Simulation summary

Within r2SCAN-D4/SMD//B3LYP-D4, the aqueous cleavage of the Si-O bond of Si(OH)3-OPO(OH)2 (a cluster model of phosphosilicate glass) by HF with H3O⁺ (3 further explicit waters, etchant at 1 mol/L, its parts already together, associative path) (remark: this method missed its lab check) is found to have a relative Gibbs energy of the adduct INT2 (25 °C, separated reactants as zero) of -20.6 kJ mol⁻¹.

the wet-etch step in which HF in water breaks the Ga-As bond of the GaAs cluster model Ga(OH)2(H2O)-AsH2 (plus 3 explicit H2O, etchant conc. 1 M, route beginning with attachment of the incoming group to the metal) was studied in PBE0-D3(BJ)/SMD//B3LYP-D4 (remark: this method missed its lab check; includes the metal's uptake of water; the metal may hold too few waters), where its G(INT2) − G(separated reactants) at 25 °C (bond intact, new non-aqua ligand on the metal) equals 2.4 kJ mol⁻¹.